First-principles data

Q: What does r2SCAN+rVV10 give for PtSCl2 (P-1, triclinic) (ε_biax = +1.2% in the (100) plane)?
A: The energy difference ΔE with respect to the unstrained lattice is 0.374 meV atom⁻¹ and the mean in-plane stress σ∥ (positive = tensile) is 0.315 GPa.